Simulation summary

Formula  Space group  System  Theory  Result
MgTiTa  P4/nmm, tetragonal  aluminum at the magnesium position, 5.56% Al  hybrid DFT (HSE06)  N(E) within ~0.4 eV of EF 0.639 states/eV per atom
BaPt2Ga2  I4/mmm  neutral Pt-on-Ga antisite, 25-atom cell, from the pure elements  MACE-MPA-0 (machine-learned potential)  ΔEf 0.78 eV
BaAu2InSn  I-4m2  (100) surface, 6.9 Å film  DFT (PBEsol)  specific surface energy 0.77 J/m2
Mg2TiAu3(1 1 0) surface  P4/mmm, tetragonal  4.5 Å film  vdW-DF-C09  calculated E_gap 0.00 eV
LuAlSi(1 1 0) surface  Cmcm, orthorhombic  14.7 Å film  hybrid DFT (HSE06)  calculated E_gap 0.00 eV
CaTi2In4  I4/mmm, tetragonal  -  SCAN+rVV10  N(E) within ~0.4 eV of EF 0.764 states/eV per atom
RhAl2(10-10) surface  P-62m, hexagonal  18.4 Å film  DFT (PBEsol)  N(E) within ~0.2 eV of EF 0.382 states/eV per atom
EuTiO3Cl  -  (100) film, about 9 Å thick, with S for the outermost O  HSE12  conduction band minimum below the vacuum level 5.19 eV
L12 NbRh3(1 1 1) surface  -  8.9 Å film  HSE12+SOC  calculated E_gap 0.00 eV
Sc2HfIn3  P4/mmm  (101) surface, 12.2 Å film  rev-vdW-DF2  N(E) within ~0.2 eV of EF 0.940 states/eV per atom
LaNi2Al3  P6/mmm, hexagonal  strontium at the lanthanum position, 1 in 9  TM  N(E) within ~0.4 eV of EF 0.658 states/eV per atom
AuCuInSn3  P3m1  As substituting for Sn (site 4 of 6), 1 in 18  hybrid DFT (HSE06)  ΔE_sub 0.16 eV
TaW2MoS8  P1, triclinic  neutral sulfur antisite on the tungsten site (site 1 of 2), 24-atom cell  r2SCAN+D3(BJ)  N(E) within ~0.4 eV of EF 0.155 states/eV per atom
LaRuFeP2(1 0 0) surface  I-4m2, tetragonal  3.9 Å film  DFT (r2SCAN)  magnetic moment per atom 0.46 μB/atom
Hf8Ga2C3N3  P-3m1, trigonal  neutral gallium antisite on the carbon site (site 1 of 2), 48-atom cell, from the pure elements  DFT (r2SCAN)  ΔEf 4.95 eV
TiAg2Al9  P4/mmm, tetragonal  neutral aluminum vacancy (site 1 of 4), 48-atom cell  hybrid DFT (HSE06)  N(E) within ~0.4 eV of EF 0.320 states/eV per atom